Simulation summary

Within PBE0-D3(BJ), the gas-phase reaction Al(N(CH3)2)2(MeCp) → Al(cyclo[C(CH2)CHCHCHCH])(N(CH3)2) + HN(CH3)2 (remark: not checked against measurements) is found to have a reaction enthalpy at 298 K of 223.0 kJ/mol and a reaction entropy at 298 K and 1 bar of 169 J/(mol K).

the vapor-phase reaction between Ni(dmap)2 and a free H atom that yields Ni(CH3N(CH3)CH2CH(CH2)O)(dmap) and H2 (dmap: 1-dimethylamino-2-propoxide) was studied in PW6B95-D3(BJ)//ωB97X-D3(BJ) (remark: the same calculation in ωB97M-V missed its lab check on transition metals' reaction enthalpies), where its reaction enthalpy at 298 K equals -6.5 kJ/mol.

Within optB88-vdW//PBE0-D3(BJ), the gas-phase reaction Mo(CH2CHCH2)4 → MoH(CH2CHCH2)3 + CH2CCH2 (remark: not checked against measurements) is found to have a reaction enthalpy at 298 K of 191.4 kJ/mol.

the gas-phase reaction Al(CH3CH(CH2)CH3)2(acac) → AlH(CH3CH(CH2)CH3)(acac) + CH3C(CH2)CH3 (acac: acetylacetonate) was studied in rev-vdW-DF2//PBE0-D3(BJ) (remark: the same calculation in ωB97M-V missed its lab check), where its reaction enthalpy at 298 K equals 93.8 kJ/mol.

Within r²SCAN-D4//PBE0-D3(BJ), the gas-phase reaction Al(N(CH3)2)2(iPr-amd) → Al(N(CH3)2)2 + iPr-amd (iPr-amd: N,N'-diisopropylacetamidinate) (remark: not checked against measurements) is found to have a reaction enthalpy at 298 K of 471.0 kJ/mol.

Within r²SCAN-D4//ωB97X-D3(BJ), the gas-phase proton-transfer reaction TiI4 + HCOOH → Ti(HCOO)I3 + HI (remark: the same calculation in ωB97M-V missed its lab check on transition metals' reaction enthalpies) is found to have a reaction enthalpy at 298 K of 12.3 kJ/mol.

Within CCSD(T)//PBE0-D3(BJ), the gas-phase reaction MgCp2 + NH3 → MgCp(NH2) + CpH (remark: not checked against measurements) is found to have a reaction enthalpy at 298 K of 94.3 kJ/mol.

the gas-phase reaction CH3NHCH2CH2N(CH3)CH3 → CH3N(CH3)CHCH2 + CH3NH2 was studied in r²SCAN+rVV10//PBE0-D3(BJ) (remark: not checked against measurements), where its reaction enthalpy at 298 K equals 39.7 kJ/mol.

Within CCSD(T)//PBE0-D3(BJ), the gas-phase reaction SeH(NHtBu) → SeH(NH2) + Me2C=CH2 (remark: not checked against measurements) is found to have a reaction enthalpy at 298 K of 76.6 kJ/mol.

the gas-phase reaction Mo(NEt2)6 + NH3 → Mo(NH2)(NEt2)5 + HNEt2 was studied in ωB97M(2)//PBE0-D3(BJ) (remark: not checked against measurements; a species has a lower, rearranged form), where its reaction enthalpy at 298 K equals -8.0 kJ/mol.

Within ωB97M-V//PBE0-D3(BJ), the gas-phase reaction SiH3Cl → SiH2 + HCl (remark: not checked against measurements) is found to have a reaction enthalpy at 298 K of 309.1 kJ/mol.

the gas-phase reaction Lu(NMe2)3 → LuH(NMe2)2 + MeN=CH2 was studied in CCSD(T)//PBE0-D3(BJ) (remark: not checked against measurements), where its reaction enthalpy at 298 K equals 182.8 kJ/mol.

Within PW6B95-D3(BJ)//ωB97X-D3(BJ), the gas-phase reaction between MoCl5 and CH3 yielding MoCl4 and CH3Cl by abstraction (remark: the same calculation in ωB97M-V missed its lab check on transition metals' reaction enthalpies) is found to have a reaction enthalpy at 298 K of -174.7 kJ/mol.

the gas-phase reaction Al(CH3CH(CH2)CH3)2(CH2CHCH2) → Al(CH3CH(CH2)CH3)(CH2CHCH2)(CH3) + CH3CHCH2 was studied in ωB97M-V//PBE0-D3(BJ) (remark: not checked against measurements), where its reaction enthalpy at 298 K equals 77.2 kJ/mol.

Within rev-vdW-DF2//PBE0-D3(BJ), the gas-phase reaction Rh(EtCp)(chd) → Rh(cyclo[CH2CHCHCHCHCH]) + cyclo[C(CH2CH3)CHCH2CHCH] (chd: 1,3-cyclohexadiene) (remark: not checked against measurements; a ground state's spin is unsure) is found to have a reaction enthalpy at 298 K of 339.0 kJ/mol.

the gas-phase reaction GeMe4 + H2O → GeMe3(OH) + CH4 was studied in ωB97M-V//PBE0-D3(BJ) (remark: not checked against measurements), where its reaction enthalpy at 298 K equals -53.0 kJ/mol, its Gibbs energy of reaction at 298 K and 1 bar equals -57 kJ/mol, its Gibbs energy of reaction at 500 K and 1 bar equals -59 kJ/mol and its Gibbs energy of reaction at 700 K and 1 bar equals -61 kJ/mol.

Within CCSD(T)//PBE0-D3(BJ), the gas-phase reaction SnH3Ph → SnH2 + C6H6 (remark: not checked against measurements) is found to have a reaction enthalpy at 298 K of 54.9 kJ/mol.

the gas-phase reaction BHBr2 → BBr + HBr was studied in ωB97M(2)//PBE0-D3(BJ) (remark: not checked against measurements), where its reaction enthalpy at 298 K equals 346.2 kJ/mol.

Within PBE0-D3(BJ), the gas-phase reaction GeH3(OSiMe3) → GeH2 + SiMe3(OH) (remark: not checked against measurements) is found to have a reaction enthalpy at 298 K of 184.6 kJ/mol and a reaction entropy at 298 K and 1 bar of 148 J/(mol K).

the gas-phase reaction HfCpCl3 + Si(OCH3)(OSiH3)3 → Hf(CH3O)CpCl2 + SiCl(OSiH3)3 (second reactant: a molecular model of a methoxy group; surface modeled: silica) was studied in CCSD(T)//ωB97X-D3(BJ) (remark: not checked against measurements), where its reaction enthalpy at 298 K equals 29.9 kJ/mol.

Within ωB97M(2)//PBE0-D3(BJ), the gas-phase reaction Si(nPr)4 → SiH(nPr)3 + propene (remark: not checked against measurements) is found to have a reaction enthalpy at 298 K of 119.3 kJ/mol.

the gas-phase reaction MgH2 + NH3 → MgH(NH2) + H2 was studied in CCSD(T)//PBE0-D3(BJ) (remark: not checked against measurements), where its reaction enthalpy at 298 K equals -50.7 kJ/mol.

Within PBE0-D3(BJ), the gas-phase reaction RuF5 + SiH4 → RuHF4 + SiH3F (remark: not checked against measurements) is found to have a reaction enthalpy at 298 K of -190.9 kJ/mol and a reaction entropy at 298 K and 1 bar of 15 J/(mol K).

the gas-phase ligand exchange SiCl(CH3)3 + BH3 → SiHCl(CH3)2 + BH2CH3 was studied in r²SCAN-D4//ωB97X-D3(BJ) (remark: not checked against measurements), where its reaction enthalpy at 298 K equals -6.2 kJ/mol.